We ran r2SCAN on r2SCAN+rVV10 geometries on a C atom (bonded to 2 H and 2 C) of intact adsorbed EtCOOH on bare Cu(111) (coverage 1.14 per nm²) (remark: the hole is probably overscreened in this small cell; a charge-transfer final state, so the main line may lie higher) and found that its Bader charge of C (with the core hole, counting its charge) is -1.07 e and its adsorbate's gain of Bader electrons with the core hole (which overstates the charge transfer) is 0.52.
We ran r2SCAN on r2SCAN+rVV10 geometries on a C atom (bonded to 2 H and 2 C) of intact adsorbed Si(nPr)Cl3 on hydroxyl-covered monoclinic HfO$_2$(-111) with OH densities of 2.3 nm⁻² (terminal) and 2.3 nm⁻² (bridging) (coverage = 0.76/nm2) (remark: at best metastable, as a reacted form is lower) and found that its Bader charge of C (ground state) is 0.07 e, its Bader charge of C (with the core hole, counting its charge) is -1.04 e and its adsorbate's gain of Bader electrons with the core hole (which overstates the charge transfer) is 0.09.
When a C atom (in C6H18HfN3; bonded to 3 H and N; C-N 1.45 Å; one of 5 alike) of the adsorbed product of the step Hf(NMe2)4 → Hf(NMe2)3* + NMe2* on bare Ru(0001) (coverage 0.99 per nm²) is calculated with r2SCAN on r2SCAN+rVV10 geometries (remark: the product may have lower forms), the Bader charge of C (ground state) is 0.36 e and the range of the initial-state C 1s shifts over the like atoms (highest less lowest) is 0.10 eV.
When a C atom (in C2H5; bonded to 3 H and C, and to Mo of the surface) of the adsorbed product of the step ZnEt2 → ZnEt* + Et* on bare Mo(110) surface (coverage = 0.89/nm2) is calculated with r2SCAN on r2SCAN+rVV10 geometries (remark: the product may have lower forms), the Bader charge of C (ground state) is -0.04 e, the Bader charge of C (with the core hole, counting its charge) is -1.11 e and the adsorbate's gain of Bader electrons with the core hole (which overstates the charge transfer) is 0.60.
When a C atom (bonded to 2 H, N and C) of intact adsorbed HNEtMe on bare NiAl(110) (coverage 1.08 per nm²) is calculated with r2SCAN on r2SCAN+rVV10 geometries, the Bader charge of C (ground state) is 0.32 e.
We ran r2SCAN on r2SCAN+rVV10 geometries on a C atom (in C2H8AlHfO3; bonded to 3 H and Al; one of 2 alike) of the adsorbed product of the step Hf-O-H* + AlMe3 → Hf-O-AlMe2* + CH4 (earlier: HfCl4 binds at O-H and loses Cl as HCl, then H2O replaces the grafted group's Cl with OH, releasing HCl (three times)) on α-cristobalite SiO2(101) with 4.9 single silanols per nm² (coverage 0.61 per nm²) (remark: the product may have lower forms) and found that its Bader charge of C (ground state) is -0.66 e, its Bader charge of C (with the core hole, counting its charge) is -1.33 e, its adsorbate's gain of Bader electrons with the core hole (which overstates the charge transfer) is 0.09 and its range of the initial-state C 1s shifts over the like atoms (highest less lowest) is 0.22 eV.
When a C atom (bonded to 2 H and 2 C; one of 2 alike) of intact adsorbed (benzene)(1,3-cyclohexadiene)ruthenium on bare RuAl(110) (coverage 1.00 per nm²) is calculated with r2SCAN on r2SCAN+rVV10 geometries (remark: partly dissociated, with a bond stretched by over 18%; at best metastable, as a reacted form is lower), the Bader charge of C (ground state) is 0.07 e and the range of the initial-state C 1s shifts over the like atoms (highest less lowest) is 0.08 eV.
When a C atom (in C9H17HfN2; bonded to 3 H and N; one of 4 alike) of the adsorbed product of the step HfCp(NMe2)3 → Hf(C5H5)(NMe2)2* + NMe2* on bare TiN(100) surface (coverage = 0.86/nm2) is calculated with r2SCAN on r2SCAN+rVV10 geometries (remark: the program warned about the relaxation's electronic state; the product may have lower forms; the hole is probably overscreened in this small cell), the Bader charge of C (with the core hole, counting its charge) is -0.79 e and the adsorbate's gain of Bader electrons with the core hole (which overstates the charge transfer) is 0.70.